First-principles data

Q: What does transition-state theory on optB88-vdW//r2SCAN+rVV10 give for the reaction O-H* + Mo(MeCp)(CO)2(NO) → O-Mo(CO)2(NO)* + MeCpH (Mo(MeCp)(CO)2(NO) = dicarbonyl(methylcyclopentadienyl)(nitrosyl)molybdenum) on model SiOCH: methylated a-SiO2, 2.8 Si-CH3 nm⁻², 1.4 OH nm⁻² (at a gas pressure of 10 Pa, in a 1.45 nm² simulation cell) (remark: r2SCAN+rVV10 missed its lab check on sticking probabilities; one patch of a glass that a learned potential made; the slab may have a lower form)?
A: The log10 of the site-normalized net reaction rate in s⁻¹ at 150 °C, with competing channels neglected is -6.6, the log10 of the site-normalized net reaction rate in s⁻¹ at 250 °C, with competing channels neglected is -5.0, the log10 of the site-normalized net reaction rate in s⁻¹ at 350 °C, with competing channels neglected is -4.3 and the log10 of the site-normalized net reaction rate in s⁻¹ at 450 °C, with competing channels neglected is -4.0.

Task: estimate the transition-state theory on optB88-vdW//r2SCAN+rVV10 result for the reaction [C2H3O2]* + Hf(MeCp)2Me2 → Me* + [C2H3O2]Hf(MeCp)2Me (Hf(MeCp)2Me2 = dimethylbis(methylcyclopentadienyl)hafnium) at a full inhibitor layer of acetic acid (bound by AcOH + NH2* → C2H3O2* + NH3; 4.3 per nm²) on amorphous Si3N4 surface with 4.3 NH2 nm⁻² and 4.3 NH nm⁻² (at a gas pressure of 10 Pa, in a 1.16 nm² simulation cell) (remark: not checked against measurements; an unconfirmed saddle; its edge-sharing tetrahedra may be unusually reactive; one patch of a glass that a learned potential made; the slab has a lower form; with estimated vibrations).
Answer: log10 of the site-normalized net reaction rate in s⁻¹ at 150 °C, with competing channels neglected -20.1, log10 of the site-normalized net reaction rate in s⁻¹ at 250 °C, with competing channels neglected -16.8 and log10 of the site-normalized net reaction rate in s⁻¹ at 350 °C, with competing channels neglected -14.7

Q: What does transition-state theory on optB88-vdW//r2SCAN+rVV10 give for the reaction AlMe3 → AlMe2* + Me* (AlMe3 = trimethylaluminium) at a full inhibitor layer of bis(dimethylamino)dimethylsilane (bound by SiMe2(NMe2)2 → SiC6H17N2* + ½ H2; 1.9 per nm²) on Ru(0001) (clean surface) (at a gas pressure of 10 Pa, in a 1.57 nm² simulation cell) (remark: not checked against measurements; from a constrained structure, not a true saddle; the inhibitors move aside, over an unknown barrier; the product can fall back, so it assumes a further step that takes 1 s; the top may be a constrained point on the way into the layer; with estimated vibrations)?
A: The log10 of the site-normalized net reaction rate in s⁻¹ at 150 °C, with competing channels neglected is -4.7, the log10 of the site-normalized net reaction rate in s⁻¹ at 250 °C, with competing channels neglected is -6.5 and the log10 of the site-normalized net reaction rate in s⁻¹ at 350 °C, with competing channels neglected is -7.7.

Q: What does transition-state theory on r2SCAN+rVV10 give for the reaction O-H* + Hf(NMe2)4 → O-Hf(NMe2)3* + HNMe2 (Hf(NMe2)4 = tetrakis(dimethylamido)hafnium) at a full inhibitor layer of acetic acid (bound by AcOH + OH* → C2H3O2* + H2O; 4.5 per nm²), less one molecule per cell, on hydroxylated monoclinic ZrO2(-111), with 4.5 bridging OH per nm² (1.33 nm² cell, gas at 10 Pa) (remark: not checked against measurements; from a constrained structure, not a true saddle; with estimated vibrations)?
A: The log10 of the site-normalized net reaction rate in s⁻¹ at 150 °C, with competing channels neglected is 4.0, the log10 of the site-normalized net reaction rate in s⁻¹ at 250 °C, with competing channels neglected is 2.1 and the log10 of the site-normalized net reaction rate in s⁻¹ at 350 °C, with competing channels neglected is 0.4.

Task: estimate the transition-state theory on HSE06-D3(BJ)//r2SCAN+rVV10 result for the reaction Si2H6 → SiH2(SiH3)* + H* on a-Al2O3 slab with 7.2 surface OH per nm² (at a gas pressure of 10 Pa, in a 1.11 nm² simulation cell) (remark: r2SCAN+rVV10 missed its lab check on sticking probabilities; a lower path may exist; a product has no bond to the surface, and might desorb; includes a surface proton's move; one patch of a glass that a learned potential made; the product can fall back, so it assumes a further step that takes 1 s; the saddle may be that of another motion; the slab has a lower form; with estimated vibrations).
Answer: log10 of the site-normalized net reaction rate in s⁻¹ at 150 °C, with competing channels neglected -9.4, log10 of the site-normalized net reaction rate in s⁻¹ at 250 °C, with competing channels neglected -10.2, log10 of the site-normalized net reaction rate in s⁻¹ at 350 °C, with competing channels neglected -10.7 and log10 of the site-normalized net reaction rate in s⁻¹ at 450 °C, with competing channels neglected -11.1

Q: What does transition-state theory on rev-vdW-DF2//r2SCAN+rVV10 give for the reaction Ru(EtCp)2 → C14H17Ru* + H* (by C-H scission; Ru(EtCp)2 = bis(ethylcyclopentadienyl)ruthenium) at a full inhibitor layer of acetylacetone (enol) (bound by Hacac → C5H7O2* + ½ H2; 3.3 per nm²) on Mo(110) (clean surface) (at a gas pressure of 10 Pa, in a 1.54 nm² simulation cell) (remark: not checked against measurements; assumes that the H is carried off; with estimated vibrations)?
A: The log10 of the site-normalized net reaction rate in s⁻¹ at 150 °C, with competing channels neglected is -23.9, the log10 of the site-normalized net reaction rate in s⁻¹ at 250 °C, with competing channels neglected is -19.6 and the log10 of the site-normalized net reaction rate in s⁻¹ at 350 °C, with competing channels neglected is -16.7.

Q: What does transition-state theory on optB88-vdW//r2SCAN+rVV10 give for the reaction Mo(NtBu)2(NMe2)2 → Mo(NtBu)(NMe2)2* + NtBu* (Mo(NtBu)2(NMe2)2 = bis(tert-butylimido)bis(dimethylamido)molybdenum) at a full inhibitor layer of 3-hexyne (bound by hexyne → C6H9* + ½ H2; 3.4 per nm²) on W(110) (clean surface) (at a gas pressure of 10 Pa, in a 1.48 nm² simulation cell) (remark: not checked against measurements; from a constrained structure, not a true saddle; its electronic state is in doubt; the final products' energy is unknown; with estimated vibrations)?
A: The log10 of the site-normalized net reaction rate in s⁻¹ at 150 °C, with competing channels neglected is -82.7, the log10 of the site-normalized net reaction rate in s⁻¹ at 250 °C, with competing channels neglected is -68.2 and the log10 of the site-normalized net reaction rate in s⁻¹ at 350 °C, with competing channels neglected is -58.3.

Task: estimate the transition-state theory on optB88-vdW//r2SCAN+rVV10 result for the reaction Ge-H* + Ru(tmm)(CO)3 → Ge-Ru(CO)3(tmm·H)* (Ru(tmm)(CO)3 = tricarbonyl(trimethylenemethane)ruthenium) on H-covered Si0.5Ge0.5(100)-(2×1) in which both atoms of every dimer carry one H each (at a gas pressure of 10 Pa, in a 1.22 nm² simulation cell) (remark: r2SCAN+rVV10 missed its lab check on sticking probabilities; from a constrained structure, not a true saddle; one random arrangement of the alloy; with estimated vibrations).
Answer: log10 of the site-normalized net reaction rate in s⁻¹ at 150 °C, with competing channels neglected -11.7, log10 of the site-normalized net reaction rate in s⁻¹ at 250 °C, with competing channels neglected -9.6, log10 of the site-normalized net reaction rate in s⁻¹ at 350 °C, with competing channels neglected -8.2 and log10 of the site-normalized net reaction rate in s⁻¹ at 450 °C, with competing channels neglected -7.2

Task: estimate the transition-state theory on optB88-vdW//r2SCAN+rVV10 result for the reaction MoOCl4 → MoOCl3* + Cl* at a full inhibitor layer of acetylacetone (enol) (bound by Hacac → C5H7O2* + ½ H2; 3.4 per nm²) on pristine (100) surface of TiN (at a gas pressure of 10 Pa, in a 1.78 nm² simulation cell) (remark: not checked against measurements; a product has no bond to the surface, and might desorb; each molecule is taken to wait as the bound ion; its electronic state is in doubt; the adsorbed precursor is ionized, so this holds only at about one per cell; the product can fall back, so it assumes a further step that takes 1 s; with estimated vibrations).
Answer: log10 of the site-normalized net reaction rate in s⁻¹ at 250 °C, with competing channels neglected -6.4, log10 of the site-normalized net reaction rate in s⁻¹ at 400 °C, with competing channels neglected -5.4 and log10 of the site-normalized net reaction rate in s⁻¹ at 550 °C, with competing channels neglected -4.7

Task: estimate the transition-state theory on rev-vdW-DF2//r2SCAN+rVV10 result for the reaction Si-H* + Si3H8 → Si-SiH3* + SiH3(SiH3) on Si(100)-2×1:H, with a single H on every dimer atom (at a gas pressure of 10 Pa, in a 1.18 nm² simulation cell) (remark: this method missed its lab check on sticking probabilities).
Answer: log10 of the site-normalized net reaction rate in s⁻¹ at 150 °C, with competing channels neglected -20.4, log10 of the site-normalized net reaction rate in s⁻¹ at 250 °C, with competing channels neglected -16.6, log10 of the site-normalized net reaction rate in s⁻¹ at 350 °C, with competing channels neglected -13.9 and log10 of the site-normalized net reaction rate in s⁻¹ at 450 °C, with competing channels neglected -12.0

Task: estimate the transition-state theory on ωB97M-V//r2SCAN+rVV10 result for the reaction O-H* + WF6 → O-WF5* + HF on amorphous HfO2 with 6.7 OH per nm² (1.19 nm² cell, gas at 10 Pa) (remark: r2SCAN+rVV10 missed its lab check on sticking probabilities; a higher saddle may lie on the way; a lower path may exist; includes a rearrangement of the surface; one patch of a glass that a learned potential made).
Answer: log10 of the site-normalized net reaction rate in s⁻¹ at 150 °C, with competing channels neglected -1.6, log10 of the site-normalized net reaction rate in s⁻¹ at 250 °C, with competing channels neglected 1.2, log10 of the site-normalized net reaction rate in s⁻¹ at 350 °C, with competing channels neglected 3.0 and log10 of the site-normalized net reaction rate in s⁻¹ at 450 °C, with competing channels neglected 3.9

Q: What does transition-state theory on optB88-vdW//r2SCAN+rVV10 give for the reaction O-H* + Ru(tmm)(CO)3 → O-Ru(CO)3(tmm·H)* (Ru(tmm)(CO)3 = tricarbonyl(trimethylenemethane)ruthenium) at a full inhibitor layer of acetic acid (bound by AcOH + OH* → C2H3O2* + H2O; 3.8 per nm²), less one molecule per cell, on non-crystalline RuO2 skin on Ru(0001) carrying 3.8 OH groups per nm² (native oxide of ruthenium, modelled) (at a gas pressure of 10 Pa, in a 1.57 nm² simulation cell) (remark: not checked against measurements; its electronic state is in doubt; one patch of a glass that a learned potential made; other bonds change too; the product can fall back, so it assumes a further step that takes 1 s; the reference layer relaxed to a lower form; with estimated vibrations)?
A: The log10 of the site-normalized net reaction rate in s⁻¹ at 150 °C, with competing channels neglected is -11.3, the log10 of the site-normalized net reaction rate in s⁻¹ at 250 °C, with competing channels neglected is -11.8 and the log10 of the site-normalized net reaction rate in s⁻¹ at 350 °C, with competing channels neglected is -12.2.